DFT results

transition-state theory on r²SCAN+rVV10 gives the reaction SiH4(g) → SiH3* + H* (dissociative adsorption; SiH3 goes to the Ge rest atom and H to the Ge adatom) at an adatom and the nearest rest atom (bare Ge and bare Ge) on clean germanium (111) surface with a 2×2 array of adatoms (1.66 nm² surface cell) (remark: this method missed its lab check on barriers) a log10 of the rate of crossing the barrier in s⁻¹ (from the gas at 1 Torr, per free site, 300 °C) of -2.6, a log10 of the rate of crossing the barrier in s⁻¹ (from the gas at 1 Torr, per free site, 400 °C) of -1.9, a log10 of the rate of crossing the barrier in s⁻¹ (from the gas at 1 Torr, per free site, 500 °C) of -1.3, a log10 of the rate constant of crossing the barrier in s⁻¹ (from the adsorbed state, 300 °C) of 3.8, a log10 of the rate constant of crossing the barrier in s⁻¹ (from the adsorbed state, 400 °C) of 4.7 and a log10 of the rate constant of crossing the barrier in s⁻¹ (from the adsorbed state, 500 °C) of 5.4.
transition-state theory on HSE06-D3(BJ)//r²SCAN+rVV10 with a CCSD(T) cluster correction gives the etch step (*O)2SiF2 + CF4(g) → (*O)SiF3 + *OCF3 (CF4 breaking the Si-O back bond) on α-quartz SiO2(0001) with a geminal silanol density of 9.7 nm⁻² (1.44 nm² surface cell) (remark: r2SCAN+rVV10 missed its lab check on barriers; a lower path may exist) a log10 of the rate of crossing the barrier in s⁻¹ (from the gas at 1 Torr, per free site, 25 °C) of -77.5, a log10 of the rate of crossing the barrier in s⁻¹ (from the gas at 1 Torr, per free site, 250 °C) of -43.8, a log10 of the rate of crossing the barrier in s⁻¹ (from the gas at 1 Torr, per free site, 600 °C) of -25.7 and a log10 of the rate constant of crossing the barrier in s⁻¹ (from the adsorbed state, 25 °C) of -69.1.
transition-state theory on HSE06-D3(BJ)//r²SCAN+rVV10 gives the reaction SnH4(g) + H* → SnH3* + H2(g) (exchange with a surface group; the two bonds swap partners) at a surface Si atom that is rebonded to a step on H-terminated Si(001)-(2×1) stepped surface whose SB step edges are rebonded (4.73 nm² surface cell) (remark: not checked against measurements; a lower path may exist) a log10 of the rate of crossing the barrier in s⁻¹ (from the gas at 1 Torr, per free site, 400 °C) of -11.1, a log10 of the rate of crossing the barrier in s⁻¹ (from the gas at 1 Torr, per free site, 600 °C) of -7.7, a log10 of the rate of crossing the barrier in s⁻¹ (from the gas at 1 Torr, per free site, 800 °C) of -5.5, a log10 of the rate of crossing the barrier in s⁻¹ (from the gas at 1 Torr, per free site, 1000 °C) of -3.9, a log10 of the rate constant of crossing the barrier in s⁻¹ (from the adsorbed state, 400 °C) of -4.1 and a log10 of the rate constant of crossing the barrier in s⁻¹ (from the adsorbed state, 600 °C) of -0.3.
transition-state theory on ωB97M-V//r²SCAN+rVV10 predicts that the etch step (*Ge)(*GeCl)(*Si)SiCl + HCl(g) → (*Ge)(*GeCl)SiCl2 + *SiH (HCl breaking the Si-Si back bond) on Si0.5Ge0.5(100)-(2×1), with one Cl on each dimer atom (1.22 nm² cell) (remark: r2SCAN+rVV10 missed its lab check on barriers; one random arrangement of the alloy) has a log10 of the rate of crossing the barrier in s⁻¹ (from the gas at 1 Torr, per free site, 25 °C) of -24.4, a log10 of the rate of crossing the barrier in s⁻¹ (from the gas at 1 Torr, per free site, 250 °C) of -12.7, a log10 of the rate of crossing the barrier in s⁻¹ (from the gas at 1 Torr, per free site, 600 °C) of -6.3 and a log10 of the rate constant of crossing the barrier in s⁻¹ (from the adsorbed state, 25 °C) of -17.8.
transition-state theory on HSE06-D3(BJ)//r²SCAN+rVV10 predicts that the etch step (*N)3SiF + HF(g) → (*N)2SiF2 + *NH (HF breaking the Si-N back bond) on a-Si3N4 with 4.3 NH2/nm² and 4.3 NH/nm² (reacting Si: initial d(Si-F) = 1.60 Å, d(Si-N) = 1.73, 1.76, 1.78 Å, 1.78 Å bond broken, 1.16 nm² supercell) (remark: r2SCAN+rVV10 missed its lab check on barriers; its edge-sharing tetrahedra may be unusually reactive; one patch of a glass that a learned potential made; one site of one small amorphous model; the surface is metastable, as it has a lower form) has a log10 of the rate of crossing the barrier in s⁻¹ (from the gas at 1 Torr, per free site, 250 °C) of -3.0, a log10 of the rate of crossing the barrier in s⁻¹ (from the gas at 1 Torr, per free site, 600 °C) of -0.8, a log10 of the rate constant of crossing the barrier in s⁻¹ (from the adsorbed state, 25 °C) of -9.3, a log10 of the rate constant of crossing the barrier in s⁻¹ (from the adsorbed state, 250 °C) of -0.1 and a log10 of the rate constant of crossing the barrier in s⁻¹ (from the adsorbed state, 600 °C) of 4.8.
transition-state theory on RPBE//r²SCAN+rVV10 predicts that the reaction C2H2(g) → C2H2* (addition to dangling bonds; one C atom bonds to each site) at two neighbouring atoms of a step's edge (bare C and bare C) on otherwise hydrogen-terminated 4H-SiC(0001) surface with steps one bilayer high (2.62 nm² surface cell) (remark: r2SCAN+rVV10 missed its lab check on barriers; a spin crossing wasn't calculated) has a log10 of the rate of crossing the barrier in s⁻¹ (from the gas at 1 Torr, per free site, 1100 °C) of 1.0, a log10 of the rate of crossing the barrier in s⁻¹ (from the gas at 1 Torr, per free site, 1350 °C) of 1.5 and a log10 of the rate of crossing the barrier in s⁻¹ (from the gas at 1 Torr, per free site, 1600 °C) of 1.8.